Computed values

According to r2SCAN, Sc10Al4O3 (space group I4/mmm) has a bulk modulus K of 95 GPa.
At the PBEsol level, La2YSb2 (space group Pnma) shows a cell volume per atom of 32.0 A^3/atom.
At the r2SCAN level, K4OsO5(110) (space group C2) (remark: may be polar) shows a γ_surf of 0.28 J m⁻².
According to derived from AMSET without the carriers' screening of phonons (r²SCAN's bands fitted to HSE06's, with spin-orbit coupling), and from the phonons' Boltzmann equation (r²SCAN+rVV10), In7GaP8 (space group F-43m) has a peak n-type ZT at 900 K with the lattice thermal conductivity scaled from 300 K of 0.085.
At the r2SCAN level, Zr4SiC3 (space group Cmcm) shows a shear elastic modulus of 137 GPa and a Young's modulus (Y) of 332 GPa.
According to PBEsol with the coupling to phonons, TiIrGe (space group Pnma) has an electronic specific heat coefficient γ of 11.15 mJ/(mol K²).
According to r2SCAN, Ca2RuO4 (space group P2_1/c) has a shear elastic modulus of 44 GPa and a Young's modulus (Y) of 120 GPa.
According to r²SCAN+rVV10, Ag4CdGe2S7(11-1) (space group Cc) has a γ_surf of 0.43 J m⁻².
At the derived from AMSET without the carriers' screening of phonons (r²SCAN's bands fitted to HSE06's, with spin-orbit coupling), and from the phonons' Boltzmann equation (r²SCAN) level, Al2Se3 (space group Cc) shows a p-type zT_max at 600 K with κ_lat extrapolated from 300 K of 0.103.
At the r2SCAN level, TbCoC (space group P4_2/mmc) shows a bulk modulus K of 137 GPa.
According to r2SCAN, Rh3ZnAl2(001) (space group P4/mmm) has an E_vac − EF of 4.44 eV.
According to r2SCAN, Ti4InAlN2 (space group Pmma) (remark: without scattering by electrons; metallic, and in good metals electrons carry most of the heat; the lattice part leaves out scattering by electrons, so may be too high) has a lattice contribution to the thermal conductivity along a at 300 K (Boltzmann transport, r2SCAN functional) of 7.44 W/(m·K), a lattice thermal cond. κ_latt ∥ b (T = 300 K, r2SCAN, Boltzmann eq.) of 18.41 W/(m·K), a κL,c(300 K) from DFT (r2SCAN) + phonon BTE of 9.45 W/(m·K), a κL (avg., isotopically pure, 300 K, r2SCAN-BTE) of 12.07 W/(m·K) and a phonon thermal conductivity κph in the direction where it is highest, from the Boltzmann equation with r2SCAN at 300 K of 18.41 W/(m·K).